According to HSE06-D3(BJ)//r2SCAN+rVV10, the etch step (*Si)2(*SiH)Si(OCH3) + H2O(g) → (*Si)2Si(OCH3)(OH) + *SiH2 (H2O breaking the Si-Si dimer bond) on H-terminated Si(100)-(2×1) (one H per dimer atom) (A$_{cell}$ = 1.18 nm²) (remark: not checked against measurements) has an adsorption energy of the pre-reaction complex (negative if exothermic) of -0.31 eV and a ΔE (separated reactants → product) of -0.90 eV. At the r2SCAN+rVV10 level, the etch step (*O)SiF3 + MeOH(g) → *OH + SiF3(OCH3)(g) (MeOH breaking the last Si-O back bond; once the site has reacted with 2 HF) on SiO$_{2}$ (amorphous, OH surface density 4.1/nm²) (scission of the 1.60 Å bond at the Si with starting bonds Si-F 1.56, 1.57, 1.57 Å and Si-O 1.60 Å, in-plane cell area 1.45 nm²) (remark: not checked against measurements; one patch of a glass that a learned potential made; one site of one small amorphous model; the surface is metastable, as it has a lower form) shows an adsorption energy of the pre-reaction complex (negative if exothermic) of -0.77 eV, an energy of reaction for infinitely separated reactants and products of 0.35 eV, a rxn energy (sep. reactants → sep. products, best site found) of 0.12 eV and a ΔE (separated reactants → adsorbed products) of -0.33 eV.